{"formula": "CuGaO2 (copper(I) gallium oxide)", "sg": "Cmc2_1", "case": "(001) plane strained biaxially by +0.75%", "xc": "rev-vdW-DF2", "lattice constant a [Å]": 3.249, "lattice constant b [Å]": 5.629, "lattice constant c [Å]": 10.63, "density [g/cm³]": 5.649, "mean distance to the nearest neighbour [Å]": 1.911, "shortest distance from O to its first shell of neighbours [Å]": 1.838, "experiment": "unstrained CuGaO2 (R-3m): density = 6.034 g/cm³ (X-ray)"}
{"formula": "SnPbCs2Cl6", "sg": "P4/mmm", "xc": "DFT-PBEsol", "lattice constant a [Å]": 5.577, "lattice constant c [Å]": 11.14, "density [g/cm³]": 3.854, "mean distance to the nearest neighbour [Å]": 3.001, "shortest distance from Cs to its first shell of neighbours [Å]": 3.910, "longest distance from Cs to its first shell of neighbours [Å]": 3.973}